[Kwant, on bands from HSE06 with spin-orbit coupling] Cu3Mg2SbO6 (R-3c) (remark: or less): forward peak current density of the tunnel junction = -6 log₁₀ of A/cm²